zinc-blende ZnS (space group F-43m), Al on Zn's site next to Al on Zn's site, charge 0 | r2SCAN meta-GGA (remark: such values missed their lab check, which had only other elements) | initial-state S 2p core-level binding energy shift relative to the pristine crystal for an atom 2.0 Å from the defect center: -0.16 eV | average change in sulfur 2p binding energy from its perfect-crystal value for 4 atoms 3.0 Å from the defect center (initial-state approximation): 0.08 eV | average change in zinc 2p binding energy from its perfect-crystal value for 2 atoms 3.0 Å from the defect center (initial-state approximation): -0.05 eV | initial-state S 2p core-level binding energy shift relative to the pristine crystal for an atom 3.7 Å from the defect center: 0.00 eV | initial-state S 2p core-level binding-energy shift relative to the perfect crystal (single atom 3.9 Å from the defect center, lower value of the 2 inequivalent sites at that distance): -0.17 eV | S 2p BE(defective) − BE(pristine), initial state only, single atom, higher-valued of 2 kinds of site at 3.9 Å from the defect centre: -0.10 eV
2H-WS2 (space group P6_3/mmc, no. 194), chlorine substitutional on sulfur complexed with a niobium substitutional on tungsten (Cl_S–Nb_W), 2H phase, at the experimental lattice parameters, q = 0 | r2SCAN meta-GGA (remark: such values missed their lab check, which had only other elements) | average change in sulfur 2p binding energy from its perfect-crystal value for 2 atoms 4.0 Å from the defect center (initial-state approximation): 0.07 eV | average change in tungsten 4f binding energy from its perfect-crystal value for 2 atoms 4.1 Å from the defect center (initial-state approximation): -0.12 eV